Computed values

crystal & case & theory & remark & result \\
\hline
hybrid organosilica glass (SiCOH) with CH2 substituted for one in four bridging oxygens (simulation cell Si32C16O48H32) & reaction Si-C + H2O → Si-OH + H-C of one molecule with one Si-C bond, product state for one representative 1.86 Å Si–C bond, attacked Si initially coordinated by 3 O and 1 C, leaving C by 2 H and 2 Si at 106°, 109° and 117° to that bond & r2SCAN+rVV10 & the glass is a bond-switching model & attacked-Si Bader charge 3.26 e; net Bader charge on the departing C -0.68 e; Bader charge of the molecule-derived O -1.45 e; net atomic charge of the transferred H from Bader analysis 0.06 e \\
porous organosilicate glass (SiCOH) with a CH3:Si ratio of 2:3 (Si27C18O45H54 model) & reaction Si-CH3 + H2O → Si-OH + CH4 of one molecule with one Si-CH3 bond, initial state with the molecule next to the bond, one site chosen for a low-lying TS, bond length 1.84 Å, attacked Si neighbors: 3 O + 1 C, leaving C neighbors: 3 H + 1 Si, angles to the bond: 110°, 111°, 111° & r2SCAN+rVV10 & the glass is a bond-switching model & attacked-Si Bader charge 3.16 e; net Bader charge on the departing C -0.81 e; Bader charge of the molecule-derived O -1.24 e; net atomic charge of the transferred H from Bader analysis 0.62 e \\
a-Si2N2O & reaction Si-O + NH3 → Si-NH2 + H-O of one molecule with one Si-O bond, for a single Si–O bond of 1.64 Å chosen as representative, the attacked Si having 1 O and 3 N nearest neighbours and the leaving O having 2 Si subtending 114°, molecule adjacent prior to reaction & r2SCAN+rVV10 & a learned potential made the glass; other bonds change too & attacked-Si Bader charge 3.14 e; net Bader charge on the departing O -1.63 e; Bader charge of the molecule-derived N -1.37 e; net atomic charge of the transferred H from Bader analysis 0.46 e \\
organosilica glass (SiCOH) with Si:CH3 = 3:1 (model composition Si30C10O55H30) & reaction Si-CH3 + H2 → Si-H + CH4 of one molecule with one Si-CH3 bond, at the saddle point for one representative bond, initial d(Si–C) = 1.83 Å, attacked Si bound to 3 O + 1 C, leaving C to 3 H + 1 Si, initial angles to the bond at C = 110°, 111°, 112° & r2SCAN+rVV10 & the glass is a bond-switching model; other bonds change too & attacked-Si Bader charge 3.20 e; net Bader charge on the departing C -0.51 e; q_Bader(attacking H of the molecule) -0.52 e; net atomic charge of the transferred H from Bader analysis 0.12 e \\
a-SiC:H (42 at.% H, Si40C44H60) & reaction Si-C + H2O → Si-OH + H-C of one molecule with one Si-C bond, at one 1.91 Å bond picked for a low product, with the attacked Si bonded to 1 H and 3 C, and the leaving C to 1 H and 3 Si at angles of 101°, 103° and 131° to the bond, with the molecule beside it, before it reacts & r2SCAN+rVV10 & the glass is a bond-switching model & attacked-Si Bader charge 2.71 e; net Bader charge on the departing C -2.03 e; Bader charge of the molecule-derived O -1.23 e; net atomic charge of the transferred H from Bader analysis 0.60 e \\
Si36N22C28H54 model of a-SiCN:H at 39 at% H & reaction Si-C + H2 → Si-H + H-C of one molecule with one Si-C bond, at one 1.89 Å bond picked as typical, with the attacked Si bonded to 1 N and 3 C, and the leaving C to 4 Si at angles of 89°, 104° and 132° to the bond, at the transition state & r2SCAN+rVV10 & the glass is a bond-switching model & attacked-Si Bader charge 2.70 e; net Bader charge on the departing C -2.48 e; q_Bader(attacking H of the molecule) -0.42 e; net atomic charge of the transferred H from Bader analysis 0.11 e \\
amorphous SiO2 containing one OH for every six silicon atoms (simulated as Si36O75H6) & reaction Si-OH + NH3 → Si-NH2 + H2O of one molecule with one Si-OH bond, at one 1.61 Å bond picked as typical, with the attacked Si bonded to 4 O, and the leaving O to 1 H and 1 Si at an angle of 125° to the bond, at the transition state & r2SCAN+rVV10 & the glass is a bond-switching model & attacked-Si Bader charge 3.24 e; net Bader charge on the departing O -1.32 e; Bader charge of the molecule-derived N -1.53 e; net atomic charge of the transferred H from Bader analysis 0.57 e \\
FSG (SiOF) with 7 at.% F (modeled as Si36F8O68) & reaction Si-F + HBr → Si-Br + HF of one molecule with one Si-F bond, at one 1.57 Å bond picked as typical, with the attacked Si bonded to 1 F and 3 O, and the leaving F to 1 Si, with the molecule beside it, before it reacts & r2SCAN+rVV10 & the glass is a bond-switching model & attacked-Si Bader charge 3.28 e; net Bader charge on the departing F -0.84 e; Bader charge of the molecule-derived Br -0.13 e; net atomic charge of the transferred H from Bader analysis 0.17 e \\
hydrogenated amorphous silicon carbonitride (SiCN:H) with 21% H (modelled as Si46N32C26H28) & reaction Si-H + NH3 → Si-NH2 + H2 of one molecule with one Si-H bond, at one 1.49 Å bond picked for a low transition state, with the attacked Si bonded to 1 H and 3 C, and the leaving H to 1 Si, with the molecule beside it, before it reacts & r2SCAN+rVV10 & the glass is a bond-switching model & attacked-Si Bader charge 2.73 e; net Bader charge on the departing H -0.67 e; Bader charge of the molecule-derived N -1.20 e; net atomic charge of the transferred H from Bader analysis 0.41 e \\
amorphous SiOCN containing 11 atomic percent hydrogen (modeled as Si40O40N18C10H14) & reaction Si-C + H2O → Si-OH + H-C of one molecule with one Si-C bond, at one 1.98 Å bond picked for a low transition state, with the attacked Si bonded to 3 O and 1 C, and the leaving C to 2 H and 2 Si at angles of 101°, 102° and 140° to the bond, before the molecule comes & r2SCAN+rVV10 & the glass is a bond-switching model & attacked-Si Bader charge 3.09 e; net Bader charge on the departing C -1.33 e \\
glassy phosphosilicate network of composition Si32P4O74 with 0.125 P atoms per Si & reaction Si-O + HF → Si-F + H-O of one molecule with one Si-O bond, in the final state of the reaction at Si in 4-fold O coordination, cleaving a typical 1.62 Å bond to O that linked 2 Si at an angle of 148° & r2SCAN+rVV10 & the glass is a bond-switching model & attacked-Si Bader charge 3.28 e; net Bader charge on the departing O -1.46 e; Bader charge of the molecule-derived F -0.85 e; net atomic charge of the transferred H from Bader analysis 0.66 e \\
a-HfSiO4 & reaction Si-O + H2O → Si-OH + H-O of one molecule with one Si-O bond, at one 1.61 Å bond picked as typical, with the attacked Si bonded to 4 O, and the leaving O to 1 Si and 2 Hf at angles of 96° and 159° to the bond, with the molecule beside it, before it reacts & r2SCAN+rVV10 & a learned potential made the glass; other bonds change too & attacked-Si Bader charge 3.23 e; net Bader charge on the departing O -1.50 e; Bader charge of the molecule-derived O -1.31 e; net atomic charge of the transferred H from Bader analysis 0.66 e \\
a-La2Si2O7 & reaction Si-O + H2O → Si-OH + H-O of one molecule with one Si-O bond, at one 1.6 Å bond picked as typical, with the attacked Si bonded to 4 O, and the leaving O to 1 Si and 2 La at angles of 124° and 134° to the bond, at the transition state & r2SCAN+rVV10 & a learned potential made the glass; other bonds change too; the highest of 3 saddles; a higher saddle may lie on the way & attacked-Si Bader charge 3.21 e; net Bader charge on the departing O -1.34 e; Bader charge of the molecule-derived O -1.49 e; net atomic charge of the transferred H from Bader analysis 0.60 e \\
amorphous Si:H at 10 at.% H concentration (cell composition H12Si108) & reaction Si-H + HF → Si-F + H2 of one molecule with one Si-H bond, at one 1.5 Å bond picked as typical, with the attacked Si bonded to H at 1.50, Si at 2.35, Si at 2.36 and Si at 2.36 Å, and the leaving H to 1 Si, with the molecule beside it, before it reacts & r2SCAN+rVV10 & a learned potential made the glass & attacked-Si Bader charge 0.68 e; net Bader charge on the departing H -0.63 e; Bader charge of the molecule-derived F -0.82 e; net atomic charge of the transferred H from Bader analysis 0.68 e \\
methyl-terminated OSG (SiCOH) with Me/Si = 1.0 (Si22C22O33H66 cell) & reaction Si-O + HBr → Si-Br + H-O of one molecule with one Si-O bond, at one 1.65 Å bond picked for a low product, with the attacked Si bonded to 3 O and 1 C, and the leaving O to 2 Si at an angle of 128° to the bond, before the molecule comes & r2SCAN+rVV10 & the glass is a bond-switching model & attacked-Si Bader charge 3.14 e; net Bader charge on the departing O -1.64 e \\
a-Si3N4 & reaction Si-N + H2S → Si-SH + H-N of one molecule with one Si-N bond, at the TS for cleavage of one typical Si–N bond (length 1.65 Å, Si–N–Si angle 129°, Si center bound to 4 N, departing N to 2 Si) & r2SCAN+rVV10 & a learned potential made the glass; other bonds change too; the highest of 2 saddles; the attacked bond doesn't fully break; the search may have missed a lower form & attacked-Si Bader charge 3.12 e; net Bader charge on the departing N -2.20 e; Bader charge of the molecule-derived S -0.25 e; net atomic charge of the transferred H from Bader analysis -0.01 e \\
amorphous silicon oxycarbide with 9% C and no H (modelled as Si42C10O64) & reaction Si-C + H2 → Si-H + H-C of one molecule with one Si-C bond, at one 1.89 Å bond picked as typical, with the attacked Si bonded to 3 O and 1 C, and the leaving C to 4 Si at angles of 107°, 114° and 117° to the bond, with the molecule beside it, before it reacts & r2SCAN+rVV10 & the glass is a bond-switching model & attacked-Si Bader charge 3.14 e; net Bader charge on the departing C -2.74 e; q_Bader(attacking H of the molecule) -0.01 e; net atomic charge of the transferred H from Bader analysis 0.02 e \\
a-Si4O5N2 & reaction Si-N + NH3 → Si-NH2 + H-N of one molecule with one Si-N bond, at one 1.71 Å bond picked as typical, with the attacked Si bonded to 1 O and 3 N, and the leaving N to 3 Si at angles of 113° and 119° to the bond, with the molecule beside it, before it reacts & r2SCAN+rVV10 & a learned potential made the glass; other bonds change too & attacked-Si Bader charge 3.13 e; net Bader charge on the departing N -2.32 e; Bader charge of the molecule-derived N -1.33 e; net atomic charge of the transferred H from Bader analysis 0.46 e \\
amorphous ZrSiO4 & reaction Si-O + H2O → Si-OH + H-O of one molecule with one Si-O bond, at one 1.64 Å bond picked for a low transition state, with the attacked Si bonded to 4 O, and the leaving O to 1 Si and 2 Zr at angles of 100° and 137° to the bond, in the product & r2SCAN+rVV10 & a learned potential made the glass; other bonds change too; the attacked bond doesn't fully break & attacked-Si Bader charge 3.24 e; net Bader charge on the departing O -1.42 e; Bader charge of the molecule-derived O -1.44 e; net atomic charge of the transferred H from Bader analysis 0.65 e \\
SiO2 (amorphous, densified) & reaction Si-O + HF → Si-F + H-O of one molecule with one Si-O bond, product state for one 1.65 Å Si–O bond chosen for a low-energy transition state, attacked Si bonded to 4 O, leaving O bonded to 2 Si with a bond angle of 123° & r2SCAN+rVV10 & the glass is a bond-switching model & attacked-Si Bader charge 3.28 e; net Bader charge on the departing O -1.46 e; Bader charge of the molecule-derived F -0.86 e; net atomic charge of the transferred H from Bader analysis 0.66 e \\